DFT results

Within optB88-vdW, PdPt2TeS4Se (P1) (remark: doubtful: it includes the strain energy of another functional's geometry) is found to have an alloy formation enthalpy from the R3 parent compounds Pt3TeS4Se and Pd3TeS4Se of 3.631 meV/atom.